formula, symmetry, system, experimental value, method, remark, result
HfVO4(010) slab, #65, slab thickness = 6.6 Å, -, PET-OMat-S (machine-learned potential), -, surface energy 0.67 J/m²
Ga4AlP2As3, #8, "Sb atom occupying an As lattice site (site 2 of 3), sublattice concentration 1/9", -, r2SCAN+D3(BJ), -, calculated width of the largest electronic gap close to EF 1.231 eV; calculated energy of the lowest unoccupied state relative to the highest occupied state 1.231 eV
PbSO3, P21/m, "(010) surface, 10.6 Å film", -, DFT-PBEsol, -, ionisation energy 6.16 eV
NiFeSb, #160, "neutral Sb vacancy, 24-atom supercell", -, BLYP, doubtful, total magnetization of the cell 0.130 Bohr magnetons; largest local magnetic moment (spin contribution) 2.997 Bohr magnetons
HfSn2S5Se, P3m1, "P substituting for Se, 1 in 4", -, DFT (LDA), "doubtful: the moment doesn't fit the electron count, so bands are partly filled on this k-mesh", calculated width of the largest electronic gap close to EF 0.244 eV; calculated energy of the lowest unoccupied state relative to the highest occupied state 0.000 eV
α-Sn, Fd-3m, "Si substituting for Sn, 1 in 32", -, PET-OMat-S (machine-learned potential), -, substitutional energy 0.49 eV
TiSiC2, P63mc, "(11-20) surface, 4.8 Å film", -, PET-OMAD-S (machine-learned potential), -, surface energy 2.03 J/m²
GeSiN2O, P21, -, -, HSE03, -, calculated Eg^dir 5.075 eV
In2Ga2AlSb5, #5, "Si atom occupying a Ga lattice site (site 2 of 2), sublattice concentration 1/6", -, DFT (r2SCAN), -, "cell length a 6.323 Å; lattice constant b 31.57 Å; length of lattice vector c 4.503 Å; ⟨dNN⟩ (dopant site, 4-fold coordination) 2.659 Å; volumetric strain based on volume per atom 0.500 %"
ordered Cs0.25Rb0.75O, #5, -, -, DFT-PBEsol, -, longitudinal sound velocity vl (polycrystalline) 3.116 km s⁻¹; polycrystalline transverse sound velocity 1.491 km s⁻¹; Debye characteristic temperature from elastic data 176.3 K
Na4ZrCO6, C2, "(100) surface, 4.7 Å film", -, PBE0@PBE, -, calculated Eg^dir 4.894 eV
ilmenite TiFeO3, R-3, -, "ordered moment = 4 μB (for Fe, approximate, neutron diffraction)", HSEsol, -, largest local magnetic moment (spin contribution) 3.468 Bohr magnetons
W2MoSi6(110) slab, #12, slab thickness = 8.5 Å, -, DFT (r2SCAN), -, average DOS within approximately ±0.2 eV of the Fermi level 0.331 states/eV per atom
ordered TaAs0.5P0.5(010) slab, #44, slab thickness = 5.1 Å, -, DFT-PBE, -, WF 4.52 eV
ordered SiSe0.5S1.5, #5, -, -, PET-OMat-S (machine-learned potential), -, ΔEf -0.58 eV/atom
InLiO, #123, "neutral In self-interstitial, 24-atom supercell", -, DFT-PBEsol, -, largest displacement of a host atom 1.913 Å
AlGa3PAs2Sb, Cm, -, -, DFT-PBEsol, -, bulk elastic modulus 68 GPa
CoNiGeSi, #26, -, -, SevenNet-l3i5 (machine-learned potential), doubtful: it relaxed to a cell whose proportions differ from the given one's by over 8%, average volume per atom 12.6 Å³ per atom
wurtzite cadmium sulphide, #186, "Mg atom occupying a Cd lattice site, sublattice concentration 1/18", -, MACE-MPA-0 (machine-learned potential), -, substitutional energy -1.54 eV
Ba4Sr, -, "(100) film, about 11 Å thick ({210} on the underlying cubic axes)", -, revPBE, -, average DOS within approximately ±0.2 eV of the Fermi level 0.860 states/eV per atom
NiO, R-3m, "Sb substituting for Ni, 1 in 14", -, DFT-PBEsol, -, "cell length a 2.973 Å; length of lattice vector c 7.196 Å; ⟨dNN⟩ (dopant site, 6-fold coordination) 2.258 Å; volumetric strain based on volume per atom 5.039 %"
C (carbon), -, 2D form, -, DFT (r2SCAN), -, cell length a 2.458 Å; z_max − z_min of the atomic positions 0.000 Å
La3YAl4O12, Im-3m, -, -, DFT-PBE, -, calculated density 6.130 g/cc; average nearest-neighbor distance ⟨dNN⟩ 2.052 Å; cell length a 7.585 Å; mean La–neighbor distance (12 nearest neighbors) 2.690 Å; mean Y–neighbor distance (12 nearest neighbors) 2.657 Å
Sn2SSe, Pmc21, "sheet, 2 layers", -, rev-vdW-DF2, -, mh* (harmonic average over directions) 0.289 m_e
ZrTaC2, R-3m, "(11-20) surface, 4.8 Å film", -, DFT-PBEsol, -, average DOS within approximately ±0.2 eV of the Fermi level 0.485 states/eV per atom
Ca3SSe2(11-20) slab, #187, slab thickness = 8.2 Å, -, HSE06@PBE, -, ionisation energy 5.48 eV
HfNbAlC(10-10) slab, #164, slab thickness = 13.9 Å, -, DFT-PBE, -, WF 3.89 eV
SrHfSbBi, #160, -, -, PET-MAD-S 1.6 (machine-learned potential), -, average volume per atom 31.0 Å³ per atom
Ga3ScAl2N6(10-10) slab, #157, slab thickness = 4.8 Å, -, DFT-PBE, -, ionisation energy 5.64 eV
Fe3CoNi4B4, Amm2, -, -, DFT (r2SCAN), -, calculated density 7.913 g/cc; average nearest-neighbor distance ⟨dNN⟩ 2.098 Å; cell length a 4.166 Å; lattice constant b 7.249 Å; length of lattice vector c 7.011 Å; mean Fe–neighbor distance (15 nearest neighbors) 2.479 Å
CuPt-ordered Ga0.5Al0.5As(11-20) slab, -, slab thickness = 4.1 Å, -, hybrid DFT (HSE06), -, calculated Eg^dir 2.582 eV
WGeSi(010) slab, #8, slab thickness = 4.6 Å, -, DFT (r2SCAN), doubtful: it includes the strain energy of another functional's geometry, surface energy 1.98 J/m²